Compound; Space group; System; Functional; Remark; Result; observed
CsCl-type RuHf; -; -; r²SCAN; -; "density of states within about 0.2 eV of the Fermi level 0.182 states/eV per atom; mean Fermi velocity 7.851 10⁵ m/s; shear modulus (Hill average) 109.4 GPa; Young's modulus (Hill average) 280.0 GPa; elastic constant C11 414.7 GPa; elastic constant C12 110.4 GPa"; -
CoIr2Y2; Immm; at p = 5 GPa; BLYP; -; "density of states within about 0.2 eV of the Fermi level 1.031 states/eV per atom; spin polarisation near the Fermi level -43.66 %; largest spin moment on one atom 1.000 μB"; -
USbSe; P4/nmm; -; rVV10; -; "density of states within about 0.2 eV of the Fermi level 1.234 states/eV per atom; spin polarisation near the Fermi level 80.50 %; largest spin moment on one atom 2.459 μB"; ordered moment = 1.5 μB (ZrSiS type, for U)
WTa3B3; R3m; at p = 3 GPa; MGGAC; -; density of states within about 0.2 eV of the Fermi level 0.370 states/eV per atom; -
Ni2Pt3Pd2; I4mm; -; r2SCAN-L; -; "density of states within about 0.2 eV of the Fermi level 1.443 states/eV per atom; spin polarisation near the Fermi level -22.03 %; largest spin moment on one atom 0.757 μB"; -
Ti3Cr2; R-3m; -; r2SCAN+rVV10; -; density of states within about 0.2 eV of the Fermi level 0.775 states/eV per atom; -
Al2WTi2; C2/m; -; rMS-RPBEl; -; density of states within about 0.2 eV of the Fermi level 0.689 states/eV per atom; -
Ti2Ga; Cmcm; -; GGA-PBEsol; doubtful: the average over energy may be far from the value at the Fermi level itself, and can even change the other way; density of states within about 0.2 eV of the Fermi level 0.993 states/eV per atom; -